Relaxed structures from a DFT study of Mg on In's site in InAl3P4 (P-43m)

They can include metastable forms and reference structures, such as a clean host or a free molecule. Learned potentials proposed many of the starting structures, and made any amorphous part.

A periodic cell (Al18In5MgP24, charge -1), relaxed in r2SCAN with forces of up to 0.17 eV/Å left:
48
Lattice="-5.5794 -5.5794 5.5794 -5.5794 5.5794 5.5794 -5.5794 0 -11.1589" pbc="T T T"
P -7.037 1.457 -7.049
Al -8.391 -2.805 -5.563
In -5.579 0.007 -5.597
Al -8.387 2.803 -5.613
P -9.731 -4.148 -4.154
P -7.03 -1.452 -4.131
P -9.702 1.463 -4.127
Al -11.14 -2.806 -2.815
Al -5.577 -2.782 -2.787
Al -8.37 0.003 -2.798
Al -2.765 0.026 -2.773
Al -11.184 2.802 -2.809
P -7.035 -4.123 -1.457
P -4.107 -1.458 -1.46
P -9.708 -1.45 -1.458
P -12.624 1.459 -1.459
P -7.031 1.457 -1.46
P -9.7 4.12 -1.467
Al -8.368 -2.78 -0.003
In -11.175 0.003 -0.005
In -5.561 0.003 -0.003
Al -8.368 2.796 -0.003
P -9.7 -4.124 1.45
P -12.628 -1.457 1.455
P -7.027 -1.449 1.451
P -9.704 1.456 1.454
P -4.112 1.459 1.452
P -7.036 4.12 1.462
Al -11.158 -2.783 2.78
Al -5.593 -2.805 2.809
Al -13.971 0.026 2.768
Al -8.364 0.002 2.791
Al -2.768 -0.027 2.764
Al -5.549 2.804 2.803
P -7.003 -4.147 4.147
P -9.705 -1.453 4.125
P -4.119 -1.453 4.119
P -7.034 1.465 4.12
P -4.157 4.151 4.153
Mg -5.579 -5.574 5.577
Al -8.344 -2.806 5.556
In -11.159 0.004 5.588
In -5.579 -0.003 5.575
Al -8.348 2.803 5.607
P -7.035 -1.454 7.034
P -9.701 1.456 7.042
P -6.999 4.15 7.001
Al -8.389 -0.026 8.387

A periodic cell (Al18In5MgP24, charge +1), relaxed in r2SCAN:
48
Lattice="-5.5794 -5.5794 5.5794 -5.5794 5.5794 5.5794 -5.5794 0 -11.1589" pbc="T T T"
P -6.381 -0.812 -9.403
Al -8.281 0.157 -8.321
P -7.128 1.522 -6.821
Al -8.249 -2.651 -5.836
In -11.109 -0.004 -5.557
In -5.622 -0.025 -5.545
Al -8.428 2.885 -5.473
P -7.142 -1.521 -4.114
P -9.728 1.486 -4.082
P -10.307 -4.723 -3.796
Al -2.774 0.04 -2.86
Al -8.428 -0.003 -2.768
Al -5.604 2.8 -2.779
Al -11.308 -2.861 -2.69
Al -11.025 2.879 -2.688
P -4.158 -1.431 -1.565
P -7.094 -4.122 -1.456
P -15.19 -1.469 -1.526
P -9.765 -1.494 -1.485
P -7.037 1.426 -1.458
P -12.583 1.455 -1.533
P -9.634 4.045 -1.222
Al -8.427 -2.792 -0.015
In -11.176 -0.016 0.007
In -5.56 -0.009 -0.025
Al -8.286 2.712 0.111
P -9.755 -4.118 1.448
P -7.051 -1.444 1.379
P -4.078 1.44 1.397
P -12.644 -1.4 1.522
P -9.707 1.406 1.484
P -6.972 4.129 1.479
Al -5.608 -2.755 2.7
Al -5.475 2.801 2.749
Al -8.365 -0.049 2.773
Al -11.21 2.732 2.752
Al -14.024 -0.1 2.936
P -7.064 -4.055 4.005
P -4.121 -1.404 4.01
P -9.703 -1.457 4.12
P -6.943 1.412 4.055
Al -8.565 2.566 5.232
Al -8.346 -2.794 5.525
In -11.169 0.004 5.537
P -6.998 -1.492 6.985
P -9.656 1.493 6.994
Al -8.321 -0.033 8.288
Mg -11.148 0.027 10.71

A periodic cell (Al36In11MgP48, charge -1), relaxed in r2SCAN:
96
Lattice="5.5794 11.1589 5.5794 5.5794 5.5794 -11.1589 -5.5794 11.1589 -5.5794" pbc="T T T"
P 1.453 15.278 -12.621
Al 2.784 13.948 -11.165
In 0.001 16.744 -11.174
Al 2.791 19.528 -11.162
P 4.124 9.695 -9.704
P 1.459 12.612 -9.701
P -1.449 15.283 -9.712
P 4.129 15.275 -9.708
P 1.46 18.192 -9.699
P 4.129 20.86 -9.707
Al 5.601 8.346 -8.389
Al 2.79 11.146 -8.372
Al -0.004 13.941 -8.37
Al 5.588 13.948 -8.363
Al 2.793 16.728 -8.371
Al 5.586 19.527 -8.369
Al 2.791 22.31 -8.367
Al 5.555 25.12 -8.388
P 4.114 7.037 -7.047
P 1.449 9.702 -7.029
P 7.03 9.702 -7.033
P -1.468 12.617 -7.045
P 4.117 12.614 -7.041
P 1.452 15.279 -7.036
P 7.043 15.277 -7.031
P 4.12 18.193 -7.041
P 1.452 20.859 -7.031
P 7.036 20.86 -7.03
P 4.119 23.771 -7.036
Al 2.789 8.361 -5.583
Mg -5.578 11.159 -5.579
In -0.014 11.165 -5.58
In 5.582 11.163 -5.58
Al -2.81 13.925 -5.557
Al 2.79 13.947 -5.579
In 0 16.743 -5.578
In 5.592 16.742 -5.581
Al 2.795 19.526 -5.576
Al 8.389 19.503 -5.599
In 5.578 22.318 -5.585
Al 8.389 13.962 -5.55
P 1.457 7.032 -4.12
P -1.462 9.7 -4.128
P 4.123 9.7 -4.128
P -4.139 12.596 -4.138
P 1.46 12.613 -4.12
P 7.034 12.609 -4.117
P -1.454 15.282 -4.13
P 4.129 15.28 -4.128
P 9.724 15.298 -4.143
P 1.463 18.189 -4.125
P 7.045 18.191 -4.117
P 4.132 20.862 -4.128
Al 2.787 5.566 -2.79
Al -0.006 8.369 -2.796
Al 5.579 8.367 -2.79
Al 2.788 11.148 -2.787
Al -2.808 11.175 -2.808
Al -0.003 13.949 -2.789
Al 5.584 13.947 -2.785
Al -2.782 16.732 -2.783
Al 2.792 16.731 -2.789
Al 8.387 16.704 -2.808
Al 0.029 19.542 -2.77
Al 5.582 19.52 -2.795
Al 2.772 22.284 -2.773
P 1.456 4.116 -1.456
P -1.461 7.033 -1.462
P 4.117 7.035 -1.463
P 1.452 9.695 -1.451
P -1.458 12.614 -1.459
P 4.118 12.614 -1.46
P 1.453 15.28 -1.451
P -1.461 18.204 -1.461
P 4.124 18.191 -1.461
P 7.032 15.281 -1.448
P 1.438 20.877 -1.435
In -0.002 5.572 -0.002
Al 2.796 8.369 0.009
In 0.001 11.166 0
In 5.579 11.162 0.011
Al 2.79 13.948 0.006
Al 8.364 13.94 0.002
In 5.575 16.738 -0.002
In 0 16.755 -0.001
Al 2.772 19.54 -0.025
P 1.459 7.03 1.459
P 4.129 9.699 1.462
P 1.46 12.61 1.459
P 7.042 12.611 1.465
P 4.13 15.28 1.456
P 1.461 18.2 1.46
Al 2.812 11.174 2.812
Al 5.56 13.924 2.809
Al 2.784 16.73 2.784
P 4.141 12.597 4.14

A periodic cell (Al18In5MgP24, charge -1), relaxed in HSE06:
48
Lattice="-5.5794 -5.5794 5.5794 -5.5794 5.5794 5.5794 -5.5794 0 -11.1589" pbc="T T T"
P -7.032 1.455 -7.041
Al -8.386 -2.804 -5.564
In -5.577 0 -5.593
Al -8.386 2.802 -5.608
P -9.72 -4.137 -4.144
P -7.031 -1.449 -4.128
P -9.703 1.46 -4.127
Al -11.143 -2.803 -2.813
Al -5.578 -2.782 -2.788
Al -8.371 0.005 -2.795
Al -2.77 0.026 -2.776
Al -11.184 2.803 -2.808
P -7.032 -4.123 -1.454
P -9.705 -1.45 -1.457
P -4.113 -1.455 -1.459
P -12.618 1.454 -1.456
P -7.031 1.457 -1.456
P -9.699 4.123 -1.466
Al -8.367 -2.781 -0.002
In -11.168 0 -0.005
In -5.566 0.001 -0.004
Al -8.368 2.798 -0.002
P -9.705 -4.123 1.448
P -12.622 -1.455 1.452
P -7.029 -1.448 1.451
P -9.707 1.457 1.45
P -4.117 1.454 1.451
P -7.034 4.125 1.458
Al -11.159 -2.782 2.782
Al -5.594 -2.805 2.805
Al -13.966 0.026 2.768
Al -8.366 0.006 2.788
Al -2.771 -0.022 2.772
Al -5.553 2.802 2.801
P -7.017 -4.137 4.138
P -9.703 -1.451 4.122
P -4.122 -1.455 4.121
P -7.032 1.458 4.122
P -4.143 4.14 4.139
Mg -5.578 -5.577 5.576
Al -8.35 -2.804 5.559
In -11.156 0.001 5.584
In -5.577 -0.003 5.575
Al -8.35 2.802 5.603
P -7.034 -1.452 7.03
P -9.703 1.454 7.035
P -7.014 4.142 7.013
Al -8.385 -0.022 8.382

A periodic cell (Al18In5MgP24, net moment 1 μB), relaxed in HSE06 with forces of up to 0.18 eV/Å left:
48
Lattice="-5.5794 -5.5794 5.5794 -5.5794 5.5794 5.5794 -5.5794 0 -11.1589" pbc="T T T"
Al -8.347 -0.026 -8.385
P -7.032 1.446 -7.029
Al -8.361 -2.781 -5.602
In -5.562 -0.002 -5.58
Al -8.388 2.793 -5.604
P -9.696 -4.078 -4.122
P -7.033 -1.449 -4.127
P -9.703 1.458 -4.127
Al -11.183 -2.782 -2.792
Al -8.37 0.006 -2.798
Al -2.761 -0.013 -2.765
Al -11.181 2.796 -2.814
Al -5.58 2.789 -2.791
P -7.054 -4.119 -1.476
P -9.703 -1.452 -1.463
P -4.119 -1.467 -1.453
P -12.619 1.448 -1.469
P -7.027 1.452 -1.451
P -9.708 4.112 -1.46
P -15.295 -1.435 -1.434
Al -8.367 -2.781 -0.002
In -11.171 0 -0.009
In -5.559 0.002 -0.003
Al -8.367 2.787 -0.002
P -12.611 -1.467 1.442
P -1.437 -1.436 1.434
P -9.707 1.452 1.445
P -9.685 -4.121 1.466
P -7.029 -1.447 1.451
P -4.117 1.453 1.463
P -7.029 4.118 1.456
Al -5.565 -2.784 2.788
Al -13.969 -0.027 2.763
Al -8.364 0.005 2.79
Al -11.155 2.791 2.782
Al -5.557 2.799 2.809
P -7.026 -4.086 4.132
P -9.705 -1.448 4.118
P -4.123 -1.44 4.121
P -7.036 1.461 4.121
Al -8.373 -2.783 5.587
In -11.17 -0.004 5.571
In -5.579 0.009 5.574
Al -8.347 2.796 5.602
Mg -5.579 5.558 5.578
P -7.037 -1.438 7.027
P -9.71 1.45 7.024
Al -8.392 -0.024 8.377

A periodic cell (Al18In5MgP24, charge +1), relaxed in HSE06:
48
Lattice="-5.5794 -5.5794 5.5794 -5.5794 5.5794 5.5794 -5.5794 0 -11.1589" pbc="T T T"
P -6.371 -0.799 -9.401
Al -8.271 0.158 -8.317
P -7.133 1.528 -6.811
Al -8.23 -2.633 -5.862
In -11.113 -0.001 -5.557
In -5.622 -0.03 -5.559
Al -8.433 2.889 -5.462
P -7.143 -1.518 -4.118
P -9.736 1.488 -4.074
P -10.312 -4.718 -3.796
Al -2.767 0.046 -2.859
Al -8.426 0.003 -2.769
Al -5.6 2.799 -2.787
Al -11.305 -2.866 -2.681
Al -11.03 2.889 -2.686
P -4.155 -1.427 -1.568
P -7.096 -4.125 -1.467
P -15.188 -1.472 -1.523
P -9.758 -1.494 -1.487
P -12.581 1.445 -1.544
P -7.032 1.432 -1.463
P -9.627 4.033 -1.216
Al -8.425 -2.799 -0.016
In -11.175 -0.019 0.005
In -5.559 -0.006 -0.025
Al -8.283 2.701 0.12
P -9.759 -4.129 1.44
P -7.05 -1.447 1.378
P -4.075 1.433 1.4
P -12.643 -1.393 1.527
P -9.712 1.401 1.49
P -6.975 4.124 1.485
Al -5.613 -2.762 2.7
Al -5.47 2.803 2.746
Al -8.367 -0.057 2.774
Al -11.213 2.737 2.751
Al -14.036 -0.101 2.935
P -7.064 -4.052 4.018
P -4.13 -1.398 4.004
P -6.942 1.411 4.045
P -9.717 -1.452 4.126
Al -8.572 2.556 5.223
Al -8.352 -2.789 5.531
In -11.177 0.009 5.549
P -6.988 -1.497 6.988
P -9.653 1.495 6.997
Al -8.325 -0.041 8.282
Mg -11.142 0.028 10.713

A periodic cell (Al18In5MgP24, charge -1), relaxed in DD-RSH-CAM:
48
Lattice="-5.5794 -5.5794 5.5794 -5.5794 5.5794 5.5794 -5.5794 0 -11.1589" pbc="T T T"
P -7.034 1.457 -7.042
Al -8.387 -2.805 -5.564
In -5.577 0 -5.594
Al -8.387 2.804 -5.609
P -9.724 -4.14 -4.147
P -7.034 -1.451 -4.127
P -9.702 1.462 -4.125
Al -11.143 -2.805 -2.814
Al -5.578 -2.782 -2.788
Al -8.371 0.005 -2.795
Al -2.768 0.027 -2.775
Al -11.185 2.804 -2.809
P -7.035 -4.122 -1.455
P -9.703 -1.454 -1.461
P -4.11 -1.458 -1.461
P -12.62 1.456 -1.458
P -7.033 1.459 -1.458
P -9.697 4.12 -1.469
Al -8.367 -2.781 -0.002
In -11.168 0 -0.006
In -5.566 0.001 -0.004
Al -8.368 2.799 -0.002
P -9.702 -4.121 1.45
P -12.624 -1.456 1.454
P -7.03 -1.45 1.454
P -9.705 1.459 1.452
P -4.115 1.456 1.454
P -7.035 4.124 1.461
Al -11.159 -2.782 2.782
Al -5.594 -2.807 2.806
Al -13.967 0.027 2.767
Al -8.365 0.006 2.789
Al -2.769 -0.022 2.771
Al -5.553 2.803 2.803
P -7.013 -4.14 4.141
P -9.699 -1.454 4.119
P -4.118 -1.458 4.118
P -7.034 1.461 4.121
P -4.146 4.143 4.142
Mg -5.578 -5.576 5.576
Al -8.348 -2.806 5.56
In -11.155 0.001 5.583
In -5.576 -0.004 5.575
Al -8.349 2.803 5.603
P -7.037 -1.454 7.033
P -9.7 1.456 7.037
P -7.011 4.145 7.01
Al -8.387 -0.022 8.384

A periodic cell (Al18In5MgP24, net moment 1 μB), relaxed in DD-RSH-CAM with forces of up to 0.16 eV/Å left:
48
Lattice="-5.5794 -5.5794 5.5794 -5.5794 5.5794 5.5794 -5.5794 0 -11.1589" pbc="T T T"
Al -8.345 -0.026 -8.386
P -7.035 1.449 -7.03
Al -8.362 -2.782 -5.602
In -5.562 -0.002 -5.58
Al -8.39 2.794 -5.605
P -9.697 -4.08 -4.123
P -7.036 -1.451 -4.125
P -9.701 1.46 -4.125
Al -11.184 -2.783 -2.794
Al -8.37 0.006 -2.798
Al -2.761 -0.014 -2.764
Al -11.182 2.797 -2.815
Al -5.58 2.789 -2.791
P -7.057 -4.117 -1.479
P -9.701 -1.456 -1.466
P -4.116 -1.471 -1.455
P -12.622 1.45 -1.472
P -7.029 1.454 -1.452
P -9.706 4.109 -1.462
P -15.299 -1.432 -1.431
Al -8.367 -2.781 -0.002
In -11.171 0 -0.01
In -5.559 0.002 -0.003
Al -8.367 2.788 -0.002
P -12.614 -1.469 1.444
P -1.434 -1.432 1.43
P -9.706 1.453 1.446
P -9.682 -4.119 1.469
P -7.031 -1.45 1.454
P -4.114 1.455 1.466
P -7.03 4.116 1.458
Al -5.564 -2.785 2.789
Al -13.97 -0.028 2.762
Al -8.364 0.005 2.79
Al -11.155 2.791 2.782
Al -5.556 2.8 2.81
P -7.025 -4.087 4.133
P -9.701 -1.452 4.116
P -4.12 -1.442 4.118
P -7.037 1.463 4.12
Al -8.372 -2.784 5.588
In -11.17 -0.004 5.57
In -5.578 0.009 5.573
Al -8.346 2.797 5.603
Mg -5.579 5.561 5.578
P -7.04 -1.439 7.029
P -9.707 1.452 7.026
Al -8.394 -0.025 8.378

A periodic cell (Al18In5MgP24, charge +1), relaxed in DD-RSH-CAM with forces of up to 0.10 eV/Å left:
48
Lattice="-5.5794 -5.5794 5.5794 -5.5794 5.5794 5.5794 -5.5794 0 -11.1589" pbc="T T T"
P -6.373 -0.801 -9.404
Al -8.27 0.158 -8.318
P -7.137 1.531 -6.811
Al -8.235 -2.637 -5.862
In -11.111 -0.002 -5.557
In -5.624 -0.032 -5.56
Al -8.434 2.892 -5.461
P -7.15 -1.522 -4.117
P -9.735 1.492 -4.072
P -10.311 -4.717 -3.797
Al -2.765 0.046 -2.858
Al -8.426 0.003 -2.77
Al -5.6 2.799 -2.787
Al -11.306 -2.868 -2.682
Al -11.03 2.891 -2.686
P -4.154 -1.429 -1.572
P -7.099 -4.123 -1.469
P -15.192 -1.467 -1.518
P -9.755 -1.498 -1.492
P -12.583 1.447 -1.549
P -7.034 1.433 -1.464
P -9.623 4.03 -1.217
Al -8.426 -2.799 -0.017
In -11.175 -0.019 0.003
In -5.559 -0.007 -0.024
Al -8.282 2.7 0.121
P -9.758 -4.129 1.441
P -7.053 -1.449 1.38
P -4.073 1.436 1.403
P -12.644 -1.393 1.529
P -9.711 1.402 1.492
P -6.976 4.123 1.488
Al -5.612 -2.764 2.7
Al -11.214 2.737 2.749
Al -5.469 2.805 2.748
Al -8.367 -0.057 2.775
Al -14.038 -0.1 2.935
P -7.062 -4.054 4.021
P -4.128 -1.399 3.999
P -6.942 1.412 4.043
P -9.714 -1.456 4.125
Al -8.567 2.56 5.224
Al -8.351 -2.79 5.532
In -11.176 0.011 5.549
P -6.99 -1.499 6.99
P -9.648 1.5 6.998
Al -8.327 -0.042 8.282
Mg -11.143 0.03 10.716
